Computed values

ωB97M-V//ωB97X-D3(BJ) run on gas-phase Bi(SH)2⁺ production via e⁻ + Bi(SH)3 → Bi(SH)2⁺ + SH + 2e⁻ (remark: not checked against measurements) finished: reaction threshold energy from thermochemistry at 0 K = 9.63 eV
scalar-relativistic LDA run on an isolated pair of neutral Cu and Tc atoms, lowest electronic state found, relative to the separate atoms (remark: not checked against measurements) finished: interaction energy at a separation of 0.3 Å = 7951.1 eV, interaction energy at a separation of 0.35 Å = 5343.5 eV, interaction energy at a separation of 0.4 Å = 3698.4 eV, interaction energy at a separation of 0.45 Å = 2636.5 eV, interaction energy at a separation of 0.5 Å = 1936.7 eV, interaction energy at a separation of 0.6 Å = 1030.6 eV
r²SCAN+rVV10 run on Cu cluster with 3 atoms on H-covered Si(110), at one H per top Si atom, most stable structure located, not reacted with the substrate (remark: this method missed its lab check; rests on an intact structure that is metastable against reacting with the surface) finished: Eb/n relative to isolated adatoms (positive = attractive) = 0.39 eV, detachment energy of one atom to an isolated adatom = 0.65 eV, per-atom energy with the bulk metal as zero = 1.96 eV, average energy per atom needed to remove all atoms of the cluster from the surface to vacuum as free atoms = 2.18 eV
r²SCAN ΔSCF on r²SCAN+rVV10 geometries run on clean NiAl(110), C atom (bonded to 3 H and N; C-N 1.44 Å) of intact adsorbed Al(NMe2)3, coverage 1.08 × 10¹⁴ cm⁻² (remark: its lab check passed, but had no case like this; the hole is probably overscreened in this small cell) finished: carbon 1s electron binding energy below the Fermi level after calibration against a single experimental peak = 285.04 eV
B2GP-PLYP-D3(BJ)//ωB97X-D3(BJ) run on gas-phase ion-pair dissociation e⁻ + InHF → InH⁺ + F⁻ + e⁻ (remark: not checked against measurements) finished: reaction threshold energy from thermochemistry at 0 K = 8.14 eV
harmonic transition-state theory on rev-vdW-DF2 run on HCHO(a) → CH2(a) + O(a) on the Ru(10-11) facet (remark: this method missed its lab check on barriers) finished: log10 of the forward rate constant in s⁻¹ at 200 °C = 6.7, log10 of the forward rate constant in s⁻¹ at 300 °C = 7.9, log10 of the forward rate constant in s⁻¹ at 400 °C = 8.7, log10 of the reverse reaction rate per site in s⁻¹ at unit coverages and 300 °C = -0.9, log₁₀ of the surface reaction probability per collision from the gas phase at 300 °C = 0.0
DFT (r2SCAN) run on amorphous In-Ga-O with In:Ga = 2:1, In atom (neighbours O at 2.09, 2.13, 2.15 and 2.15 Å; H at 1.83 Å; nearest metal Ga at 3.25 Å; 1.83 Å from the defect) at an O vacancy holding one H (charge +1; as H on metal; the missing O was bonded to 2 In and 1 Ga; nearest metals Ga at 1.9 Å, In at 2.0 Å, In at 2.1 Å, Ga at 3.4 Å and In at 3.6 Å) (remark: such values missed their lab check, which had only other elements; a learned potential made the glass) finished: ¹¹⁵In quadrupolar coupling constant C_Q = 291 MHz, η (EFG) = 0.12
DFT (r2SCAN) run on RuAl (CsCl prototype) with Al replaced by Zn at the Σ5 [001](310) STGB, solute coverage 1.18 atoms/nm² (remark: not checked against measurements) finished: E_seg at the most stable site vs. the same site type in bulk RuAl (negative if bound) = -0.69 eV